Computed values

Within r2SCAN+rVV10, Sb substituting for Te (site 2 of 4) in TiMo2Se2Te4 in P3m1 (1 in 16) is found to have a net spin magnetisation per cell of 0.999 Bohr magnetons and a highest spin moment of any atom of 0.178 Bohr magnetons.